{"formula": "Nb2Sn2Te5SSe2", "sg": "#8", "xc": "PET-OMat-S (machine-learned potential)", "remark": "doubtful: it includes the strain energy of another functional's geometry", "ΔH_mix relative to NbSnS3Se (Pm) and NbSnTe3Se (Pm) [meV atom⁻¹]": -0.986}
{"formula": "NbSnTeS2Se", "sg": "#8", "xc": "rev-vdW-DF2", "remark": "doubtful: it includes the strain energy of another functional's geometry", "ΔH_mix relative to NbSnS3Se (Pm) and NbSnTe3Se (Pm) [meV atom⁻¹]": 30.61}